{"formula": "H-terminated Si(110) (apart from the reaction site)", "case": "band of the scissor of NH2 bonded to Si (one mode per cell) at the reacting site after the step NH3(g) → NH2* + H* (at two bonded surface atoms (bare Si and bare Si)), slab model with a cell area of 1.3 nm²", "xc": "r2SCAN+rVV10", "remark": "not checked against measurements; the product may have lower forms", "out-of-plane IR intensity per cell [km/mol]": 6.7}
{"formula": "hydroxylated α-cristobalite SiO2(101) (single silanols, 4.9 OH/nm²)", "case": "band of the bend of OH bonded to Si and Zn (one mode per cell) at the reacting site before the step Zn-O-H* + HfCl4 → Zn-O-HfCl3* + HCl (earlier: ZnMe2 binds at O-H and loses Me as CH4, then H2O replaces the grafted group's Me with OH, releasing CH4), slab model with a cell area of 1.6 nm²", "xc": "DFT-PBEsol", "remark": "not checked against measurements; rough, from few k-points", "absolute IR intensity A per cell (E ∥ surface, both directions summed) [km/mol]": 87}
{"formula": "amorphous InGaZnO4 with 6.9 OH/nm²", "case": "band of the antisymmetric C-H stretch of CH3 bonded to C (mixed with the antisymmetric C-H stretch of CH2 bonded to C and Zn; 3 modes per cell) at the reacting site before the step O-H* + O-ZnEt* → (O)2Zn* + C2H6 (earlier: ZnEt2 binds at O-H and loses Et as C2H6), slab model with a cell area of 1.2 nm²", "xc": "r2SCAN+rVV10", "remark": "not checked against measurements; one small patch, and a learned potential made the glass", "out-of-plane IR intensity per cell [km/mol]": 35}
{"formula": "hydroxylated monoclinic ZrO2(-111), with 4.5 bridging OH per nm²", "case": "band of the Hf-Cl stretch of Cl bonded to Hf (mixed with the Hf-O stretch of O bonded to Hf and three Zr; one mode per cell) at the reacting site after the step O-H* + O-HfCl3* → (O)2HfCl2* + HCl (earlier: HfCl4 binds at O-H and loses Cl as HCl), 1.3 nm² cell", "xc": "rev-vdW-DF2", "remark": "not checked against measurements; the product may have lower forms; less sure, as it couples to atoms that were held", "out-of-plane IR intensity per cell [km/mol]": 49}
{"formula": "(0001) face of beta-Si3N4 carrying 6.0 NH2 sites and 6.0 NH sites per nm²", "case": "band of the antisymmetric N-H stretch of hydrogen-bonded NH2 bonded to Ru and Si (one mode per cell) at the reacting site after the step Ru(chd)(CO)3 → Ru(chd)(CO)2* + CO (chd = 1,3-cyclohexadiene), slab model with a cell area of 1.5 nm²", "xc": "rev-vdW-DF2", "remark": "not checked against measurements; the product may have lower forms", "out-of-plane IR intensity per cell [km/mol]": 0.0}
{"formula": "bare Rh(111)", "case": "band of the C-H stretch of CH3 bonded to two Rh (the lower in wavenumber of 2 such; one mode per cell) at the reacting site after the step OMe* → O* + CH3* (earlier: OMe is adsorbed alone), 1.0 nm² cell", "xc": "rev-vdW-DF2", "remark": "not checked against measurements; the product may have lower forms", "out-of-plane IR intensity per cell [km/mol]": 1.7}
{"formula": "clean (0001) surface of ruthenium", "case": "band of the in-plane vibration of H bonded to three Ru (mixed with the up-and-down vibration of H bonded to three Ru; the higher in wavenumber of 2 such; one mode per cell) at the reacting site before the step SiH3* → SiH2* + H* (earlier: SiH4 dissociates at its bond to H), slab model with a cell area of 1.0 nm²", "xc": "r2SCAN+rVV10", "remark": "not checked against measurements; other bonds also changed, which the equation doesn't show", "out-of-plane IR intensity per cell [km/mol]": 0.4}
{"formula": "aminated monoclinic HfO2(001) covered with bridging NH2 (3.8 per nm²) and bridging OH (3.8 per nm²)", "case": "band of the bend of OH bonded to two Hf (the higher in wavenumber of 2 such; 3 modes per cell) at the reacting site before the step N-H* + HfCl4 → N-HfCl3* + HCl, slab model with a cell area of 1.1 nm²", "xc": "rev-vdW-DF2", "remark": "not checked against measurements", "out-of-plane IR intensity per cell [km/mol]": 1.5}
{"formula": "clean (111) surface of iridium", "case": "band of the skeletal bend at CH bonded to two C and Ir (mixed with the bend of IrH bonded to 9 Ir; the 3rd highest in wavenumber of 3 such; 2 modes per cell) at the reacting site before the step C5H5* + H* → CpH (earlier: CpH dissociates at a bond to H), slab model with a cell area of 1.0 nm²", "xc": "DFT-PBEsol", "remark": "not checked against measurements", "out-of-plane IR intensity per cell [km/mol]": 0.0}
{"formula": "hydroxylated α-Al2O3(0001), with 15.3 bridging OH per nm²", "case": "band of the O-H stretch of weakly hydrogen-bonded OH bonded to two Al (the lower in wavenumber of 2 such; one mode per cell) at the reacting site before the step O-H* + O-SiMe2(NMe2)* → (O)2SiMe2* + HNMe2 (earlier: SiMe2(NMe2)2 binds at O-H and loses NMe2 as HNMe2), 1.4 nm² cell", "xc": "rev-vdW-DF2", "remark": "not checked against measurements", "out-of-plane IR intensity per cell [km/mol]": 24}
{"formula": "clean (110) surface of tungsten", "case": "band of the Mo-F stretch of F bonded to Mo (one mode per cell) at the reacting site after the step MoF6 → MoF5* + F*, slab model with a cell area of 1.1 nm²", "xc": "rev-vdW-DF2", "remark": "not checked against measurements; the product may have lower forms", "out-of-plane IR intensity per cell [km/mol]": 110}